Relaxed structures from a DFT study of SiCl2OC(CH3)(CHC(CH3)(O)) adsorbed on Co/Si-terminated CoSi2(110)

They can include metastable forms and reference structures, such as a clean host or a free molecule. Learned potentials proposed many of the starting structures, and made any amorphous part.

A slab (C5Cl2Co40H7O2Si81), relaxed in rev-vdW-DF2 with the first 72 atoms held:
137
Lattice="13.1029 0 0 -4.3676 12.3535 0 0 0 25" pbc="T T F"
Co 0 0 6
Co 6.551 0 6
Si 2.184 0.772 6
Si 8.735 0.772 6
Si 0 2.316 6
Si 6.551 2.316 6
Co 2.184 3.088 6
Co 8.735 3.088 6
Si 4.368 3.861 6
Si 10.919 3.861 6
Si 2.184 5.405 6
Si 8.735 5.405 6
Co -2.184 6.177 6
Co 4.368 6.177 6
Si 0 6.949 6
Si 6.551 6.949 6
Si -2.184 8.493 6
Si 4.368 8.493 6
Co 0 9.265 6
Co 6.552 9.265 6
Si 2.184 10.037 6
Si 8.735 10.037 6
Si 0 11.581 6
Si 6.551 11.581 6
Co 3.276 0 7.891
Co 9.827 0 7.891
Si 5.46 0.772 7.891
Si 12.011 0.772 7.891
Si 3.276 2.316 7.891
Si 9.827 2.316 7.891
Co -1.092 3.088 7.891
Co 5.459 3.088 7.891
Si 1.092 3.861 7.891
Si 7.643 3.861 7.891
Si -1.092 5.405 7.891
Si 5.46 5.405 7.891
Co 1.092 6.177 7.891
Co 7.643 6.177 7.891
Si 3.276 6.949 7.891
Si 9.827 6.949 7.891
Si 1.092 8.493 7.891
Si 7.643 8.493 7.891
Co -3.276 9.265 7.891
Co 3.276 9.265 7.891
Si -1.092 10.037 7.891
Si 5.46 10.037 7.891
Si -3.276 11.581 7.891
Si 3.276 11.581 7.891
Co 0 0 9.783
Co 6.551 0 9.783
Si 2.184 0.772 9.783
Si 8.735 0.772 9.783
Si 0 2.316 9.783
Si 6.551 2.316 9.783
Co 2.184 3.088 9.783
Co 8.735 3.088 9.783
Si 4.368 3.861 9.783
Si 10.919 3.861 9.783
Si 2.184 5.405 9.783
Si 8.735 5.405 9.783
Co -2.184 6.177 9.783
Co 4.368 6.177 9.783
Si 0 6.949 9.783
Si 6.551 6.949 9.783
Si -2.184 8.493 9.783
Si 4.368 8.493 9.783
Co 0 9.265 9.783
Co 6.552 9.265 9.783
Si 2.184 10.037 9.783
Si 8.735 10.037 9.783
Si 0 11.581 9.783
Si 6.551 11.581 9.783
Co 3.29 0.011 11.633
Co 9.83 0.013 11.641
Co -1.079 3.066 11.6
Co 5.479 3.094 11.627
Co 7.618 6.2 11.6
Si 1.144 8.49 11.611
Co 3.295 9.274 11.621
Si -1.083 10.067 11.645
Si 5.489 0.781 11.71
Si 12.026 0.753 11.692
Si 3.286 2.321 11.698
Si 9.824 2.333 11.692
Si 1.099 3.819 11.712
Si 7.662 3.869 11.688
Si 5.432 5.409 11.686
Si 3.272 6.949 11.688
Si 9.808 6.899 11.739
Si 7.602 8.508 11.723
Co 9.83 9.241 11.746
Si 5.466 10.044 11.701
Si -3.262 11.59 11.677
Si 3.276 11.6 11.713
Si -1.158 5.373 11.757
Co 1.036 6.173 11.792
Si -2.032 8.442 13.444
Co 0.104 9.271 13.401
Si 6.58 2.379 13.55
Si 2.269 5.295 13.467
Si 6.52 6.934 13.53
Si 8.665 10.007 13.527
Si 0.065 11.582 13.514
Co 8.735 12.319 13.54
Co 6.604 0.064 13.58
Si 2.203 0.7 13.551
Si 8.79 0.826 13.553
Si -0.008 2.301 13.554
Co 2.213 3.028 13.581
Co 8.785 3.169 13.581
Si 11.034 3.709 13.561
Si 4.419 3.823 13.567
Si 8.505 5.457 13.579
Co 4.348 6.166 13.551
Si -0.116 6.962 13.606
Si 4.292 8.49 13.578
Co 6.467 9.256 13.642
Si 2.23 10.085 13.558
Si 6.522 11.583 13.567
Co 10.73 5.968 13.701
O 9.046 8.97 15.067
O -0.18 6.664 15.297
C -2.659 8.467 15.28
C 10.462 6.975 15.536
C -1.468 6.166 15.594
Si 7.348 8.951 15.665
H 9.616 6.581 16.105
H -2.011 10.375 16.067
H -0.685 4.254 16.225
C -1.989 9.309 16.342
H -0.94 8.996 16.453
C -1.397 5.019 16.564
H 10.722 4.557 16.716
Cl 7.204 7.271 16.907
Cl 7.361 10.501 17.076
H -2.497 9.179 17.313
H -1.037 5.408 17.533

A slab (C5Cl2Co40H7O2Si81), relaxed in rev-vdW-DF2 with the first 72 atoms held:
137
Lattice="13.1029 0 0 -4.3676 12.3535 0 0 0 25" pbc="T T F"
Co 0 0 6
Co 6.551 0 6
Si 2.184 0.772 6
Si 8.735 0.772 6
Si 0 2.316 6
Si 6.551 2.316 6
Co 2.184 3.088 6
Co 8.735 3.088 6
Si 4.368 3.861 6
Si 10.919 3.861 6
Si 2.184 5.405 6
Si 8.735 5.405 6
Co -2.184 6.177 6
Co 4.368 6.177 6
Si 0 6.949 6
Si 6.551 6.949 6
Si -2.184 8.493 6
Si 4.368 8.493 6
Co 0 9.265 6
Co 6.552 9.265 6
Si 2.184 10.037 6
Si 8.735 10.037 6
Si 0 11.581 6
Si 6.551 11.581 6
Co 3.276 0 7.891
Co 9.827 0 7.891
Si 5.46 0.772 7.891
Si 12.011 0.772 7.891
Si 3.276 2.316 7.891
Si 9.827 2.316 7.891
Co -1.092 3.088 7.891
Co 5.459 3.088 7.891
Si 1.092 3.861 7.891
Si 7.643 3.861 7.891
Si -1.092 5.405 7.891
Si 5.46 5.405 7.891
Co 1.092 6.177 7.891
Co 7.643 6.177 7.891
Si 3.276 6.949 7.891
Si 9.827 6.949 7.891
Si 1.092 8.493 7.891
Si 7.643 8.493 7.891
Co -3.276 9.265 7.891
Co 3.276 9.265 7.891
Si -1.092 10.037 7.891
Si 5.46 10.037 7.891
Si -3.276 11.581 7.891
Si 3.276 11.581 7.891
Co 0 0 9.783
Co 6.551 0 9.783
Si 2.184 0.772 9.783
Si 8.735 0.772 9.783
Si 0 2.316 9.783
Si 6.551 2.316 9.783
Co 2.184 3.088 9.783
Co 8.735 3.088 9.783
Si 4.368 3.861 9.783
Si 10.919 3.861 9.783
Si 2.184 5.405 9.783
Si 8.735 5.405 9.783
Co -2.184 6.177 9.783
Co 4.368 6.177 9.783
Si 0 6.949 9.783
Si 6.551 6.949 9.783
Si -2.184 8.493 9.783
Si 4.368 8.493 9.783
Co 0 9.265 9.783
Co 6.552 9.265 9.783
Si 2.184 10.037 9.783
Si 8.735 10.037 9.783
Si 0 11.581 9.783
Si 6.551 11.581 9.783
Co 9.818 0.005 11.608
Co -1.084 3.094 11.608
Co 1.098 6.176 11.605
Co 3.272 9.227 11.607
Si 5.44 10.046 11.648
Co 3.279 0.01 11.692
Si 5.476 0.75 11.696
Si 12.015 0.769 11.687
Si 3.243 2.322 11.682
Si 9.841 2.317 11.68
Co 5.448 3.1 11.712
Si 1.099 3.852 11.691
Si 7.652 3.852 11.688
Si -1.092 5.409 11.697
Si 9.842 6.955 11.692
Si 1.079 8.494 11.71
Si 7.654 8.533 11.683
Co -3.256 9.27 11.655
Si -1.068 10.028 11.707
Si -3.292 11.588 11.69
Si 3.269 11.555 11.689
Si 5.427 5.435 11.769
Co 7.612 6.2 11.77
Si 3.302 6.91 11.762
Si 8.868 5.314 13.432
Si 2.135 0.816 13.507
Si 6.641 2.219 13.459
Co 8.778 3.047 13.539
Si 4.264 3.856 13.473
Si 2.066 5.429 13.54
Si -2.172 8.485 13.531
Si 4.336 8.541 13.543
Co 6.513 9.35 13.489
Si 8.709 10.059 13.526
Si 0.039 11.542 13.516
Co -0.006 0.022 13.561
Si 8.793 0.712 13.573
Si -0.064 2.344 13.551
Si 10.995 3.812 13.592
Co -2.147 6.174 13.565
Si 0.061 6.91 13.569
Si 6.48 7.063 13.56
Co 0.014 9.25 13.589
Si 2.26 9.952 13.59
Si 6.52 11.655 13.552
Co 2.207 12.294 13.565
Co 2.146 3.11 13.652
Co 4.299 6.108 13.811
O 6.815 6.549 15.169
H 6.915 3.981 15.539
C 5.697 5.755 15.478
Si 2.191 3.308 15.874
C 4.515 6.474 15.858
H 4.609 7.549 16.028
C 6.136 4.477 16.133
C 3.273 5.896 16.22
H 5.319 3.78 16.343
H 2.226 7.777 16.289
O 3.185 4.591 16.444
H 1.175 6.335 16.477
C 2.158 6.766 16.71
Cl 3.117 1.764 16.949
Cl 0.381 3.58 16.907
H 6.602 4.769 17.092
H 2.233 6.83 17.81

A slab (C5Cl2Co40H7O2Si81), relaxed in rev-vdW-DF2 with the first 72 atoms held:
137
Lattice="13.1029 0 0 -4.3676 12.3535 0 0 0 25" pbc="T T F"
Co 0 0 6
Co 6.551 0 6
Si 2.184 0.772 6
Si 8.735 0.772 6
Si 0 2.316 6
Si 6.551 2.316 6
Co 2.184 3.088 6
Co 8.735 3.088 6
Si 4.368 3.861 6
Si 10.919 3.861 6
Si 2.184 5.405 6
Si 8.735 5.405 6
Co -2.184 6.177 6
Co 4.368 6.177 6
Si 0 6.949 6
Si 6.551 6.949 6
Si -2.184 8.493 6
Si 4.368 8.493 6
Co 0 9.265 6
Co 6.552 9.265 6
Si 2.184 10.037 6
Si 8.735 10.037 6
Si 0 11.581 6
Si 6.551 11.581 6
Co 3.276 0 7.891
Co 9.827 0 7.891
Si 5.46 0.772 7.891
Si 12.011 0.772 7.891
Si 3.276 2.316 7.891
Si 9.827 2.316 7.891
Co -1.092 3.088 7.891
Co 5.459 3.088 7.891
Si 1.092 3.861 7.891
Si 7.643 3.861 7.891
Si -1.092 5.405 7.891
Si 5.46 5.405 7.891
Co 1.092 6.177 7.891
Co 7.643 6.177 7.891
Si 3.276 6.949 7.891
Si 9.827 6.949 7.891
Si 1.092 8.493 7.891
Si 7.643 8.493 7.891
Co -3.276 9.265 7.891
Co 3.276 9.265 7.891
Si -1.092 10.037 7.891
Si 5.46 10.037 7.891
Si -3.276 11.581 7.891
Si 3.276 11.581 7.891
Co 0 0 9.783
Co 6.551 0 9.783
Si 2.184 0.772 9.783
Si 8.735 0.772 9.783
Si 0 2.316 9.783
Si 6.551 2.316 9.783
Co 2.184 3.088 9.783
Co 8.735 3.088 9.783
Si 4.368 3.861 9.783
Si 10.919 3.861 9.783
Si 2.184 5.405 9.783
Si 8.735 5.405 9.783
Co -2.184 6.177 9.783
Co 4.368 6.177 9.783
Si 0 6.949 9.783
Si 6.551 6.949 9.783
Si -2.184 8.493 9.783
Si 4.368 8.493 9.783
Co 0 9.265 9.783
Co 6.552 9.265 9.783
Si 2.184 10.037 9.783
Si 8.735 10.037 9.783
Si 0 11.581 9.783
Si 6.551 11.581 9.783
Co 5.421 3.109 11.602
Co 11.982 3.103 11.62
Co 1.051 6.159 11.626
Si 1.128 8.448 11.591
Co 3.268 9.275 11.623
Co 5.492 12.334 11.601
Si 5.511 0.82 11.686
Si 12.034 0.777 11.703
Si 9.833 2.274 11.668
Si 3.257 2.37 11.691
Si 7.602 3.781 11.678
Si 1.065 3.855 11.696
Si 5.415 5.408 11.706
Si 3.253 6.944 11.687
Si 9.837 6.935 11.709
Si 7.661 8.459 11.665
Si 5.461 10.031 11.664
Si -1.02 10.06 11.689
Si -3.26 11.59 11.684
Si 3.313 11.6 11.671
Co 3.312 0.016 11.754
Si -1.148 5.41 11.751
Co 7.679 6.111 11.784
Co -3.228 9.261 11.764
Si 2.103 0.903 13.432
Si 6.393 7.003 13.428
Co 0.274 9.27 13.445
Si 0.291 11.56 13.447
Co 8.607 2.754 13.506
Si -1.886 8.492 13.479
Co 6.528 9.263 13.48
Si 8.677 10.095 13.496
Co 0.044 0.049 13.612
Co 6.761 0.197 13.556
Si -0.09 2.391 13.601
Si 6.345 2.453 13.622
Co 2.144 3.152 13.57
Si 10.851 3.735 13.572
Si 4.356 3.86 13.561
Si 8.704 5.042 13.583
Si 2.067 5.477 13.577
Co 4.273 6.183 13.573
Si -0.011 6.906 13.6
Si 4.319 8.518 13.559
Si 2.392 10.189 13.634
Si 6.596 11.57 13.572
Si 9.018 0.522 13.717
Co 10.796 6.14 13.654
H 8.714 7.682 14.492
C 9.648 7.443 15.024
O 8.466 5.423 15.237
C -2.642 8.683 15.245
O 9.503 9.853 15.181
C 9.643 6.139 15.541
Si -3.69 11.619 15.58
H -1.058 7.902 16.433
H -1.139 9.666 16.444
Cl -1.835 12.15 16.433
C -1.748 8.757 16.453
H 10.466 4.476 16.6
C 10.386 5.566 16.708
H -1.711 5.982 16.82
Cl 8.164 11.578 17.244
H -2.334 8.716 17.386
H 9.809 5.77 17.628

A slab (C5Cl2Co40H7O2Si81), relaxed in rev-vdW-DF2 with the first 72 atoms held:
137
Lattice="13.1029 0 0 -4.3676 12.3535 0 0 0 25" pbc="T T F"
Co 0 0 6
Co 6.551 0 6
Si 2.184 0.772 6
Si 8.735 0.772 6
Si 0 2.316 6
Si 6.551 2.316 6
Co 2.184 3.088 6
Co 8.735 3.088 6
Si 4.368 3.861 6
Si 10.919 3.861 6
Si 2.184 5.405 6
Si 8.735 5.405 6
Co -2.184 6.177 6
Co 4.368 6.177 6
Si 0 6.949 6
Si 6.551 6.949 6
Si -2.184 8.493 6
Si 4.368 8.493 6
Co 0 9.265 6
Co 6.552 9.265 6
Si 2.184 10.037 6
Si 8.735 10.037 6
Si 0 11.581 6
Si 6.551 11.581 6
Co 3.276 0 7.891
Co 9.827 0 7.891
Si 5.46 0.772 7.891
Si 12.011 0.772 7.891
Si 3.276 2.316 7.891
Si 9.827 2.316 7.891
Co -1.092 3.088 7.891
Co 5.459 3.088 7.891
Si 1.092 3.861 7.891
Si 7.643 3.861 7.891
Si -1.092 5.405 7.891
Si 5.46 5.405 7.891
Co 1.092 6.177 7.891
Co 7.643 6.177 7.891
Si 3.276 6.949 7.891
Si 9.827 6.949 7.891
Si 1.092 8.493 7.891
Si 7.643 8.493 7.891
Co -3.276 9.265 7.891
Co 3.276 9.265 7.891
Si -1.092 10.037 7.891
Si 5.46 10.037 7.891
Si -3.276 11.581 7.891
Si 3.276 11.581 7.891
Co 0 0 9.783
Co 6.551 0 9.783
Si 2.184 0.772 9.783
Si 8.735 0.772 9.783
Si 0 2.316 9.783
Si 6.551 2.316 9.783
Co 2.184 3.088 9.783
Co 8.735 3.088 9.783
Si 4.368 3.861 9.783
Si 10.919 3.861 9.783
Si 2.184 5.405 9.783
Si 8.735 5.405 9.783
Co -2.184 6.177 9.783
Co 4.368 6.177 9.783
Si 0 6.949 9.783
Si 6.551 6.949 9.783
Si -2.184 8.493 9.783
Si 4.368 8.493 9.783
Co 0 9.265 9.783
Co 6.552 9.265 9.783
Si 2.184 10.037 9.783
Si 8.735 10.037 9.783
Si 0 11.581 9.783
Si 6.551 11.581 9.783
Co 3.285 0.01 11.63
Co 9.836 0.015 11.613
Co -1.085 3.068 11.594
Co 5.474 3.085 11.635
Si 1.141 8.509 11.64
Co 3.306 9.283 11.616
Si -1.106 10.063 11.64
Si 5.487 0.767 11.71
Si 12.031 0.758 11.693
Si 3.282 2.323 11.694
Si 9.813 2.323 11.685
Si 1.094 3.828 11.699
Si 7.655 3.857 11.68
Si -1.128 5.371 11.729
Si 5.434 5.386 11.664
Co 7.617 6.205 11.664
Si 3.279 6.96 11.671
Si 7.575 8.516 11.747
Si 5.483 10.052 11.723
Si -3.267 11.601 11.675
Si 3.28 11.607 11.712
Co 1.059 6.18 11.76
Si 9.848 6.888 11.757
Co 9.81 9.229 11.77
Si 2.295 5.301 13.431
Co 0.032 9.309 13.416
Si 8.644 10.147 13.441
Si 2.221 0.717 13.54
Si -0.015 2.335 13.534
Si 6.56 2.359 13.541
Si 11.002 3.681 13.547
Si 8.633 5.395 13.505
Co 4.374 6.173 13.535
Si -0.091 7.006 13.53
Si 4.292 8.479 13.527
Si 2.203 10.065 13.545
Si 0.049 11.605 13.536
Co 0.021 0.02 13.574
Co 6.597 0.048 13.586
Si 8.801 0.778 13.57
Co 2.204 3.04 13.572
Co 8.759 3.113 13.58
Si 4.412 3.834 13.574
Si 6.531 6.943 13.552
Si -2.106 8.433 13.562
Si 6.502 11.71 13.577
Co 10.825 5.928 13.703
Co 6.493 9.375 13.671
O 0.065 6.619 15.199
Si 7.637 7.651 15.513
C -2.614 8.15 15.451
C -1.124 5.997 15.592
C -2.358 6.673 15.65
O 9.085 8.444 15.595
H -0.142 4.113 15.988
Cl 6.382 9.269 16.14
H -2.095 10.1 16.24
H 9.992 6.155 16.252
H -0.79 8.881 16.355
C -1.875 9.04 16.441
C -0.864 4.797 16.454
H 11.314 4.252 16.686
Cl 7.509 6.313 17.11
H -0.419 5.157 17.399
H -2.191 8.795 17.469
